body-centered cubic Na(100)/cubic NaBr(100) junction
functional: r²SCAN+rVV10
remark: this method failed a lab check: work of separation
interface separation energy: 0.253 J m⁻²

Pm-3m ScAl3(100) on I4/mmm SnF4(001)
functional: r²SCAN+rVV10 with HSE06 band edges
remark: this method failed a lab check: a barrier's change between two metals on one substrate
n-type Schottky barrier: 0.00975 eV
p-type Schottky barrier: 5.53 eV

cubic CdTe(100)/tetragonal KInTe2(211) junction
functional: r²SCAN+rVV10 with HSE06 band edges
ΔEv (CdTe relative to KInTe2): 0.847 eV
ΔEc (CdTe relative to KInTe2): 0.528 eV

t-ZrO2(001)/trigonal Te(10-10) junction, lattice match 2
functional: r²SCAN+rVV10 with HSE06 band edges
ΔEv (ZrO2 relative to Te): -3.79 eV
ΔEc (ZrO2 relative to Te): 1.49 eV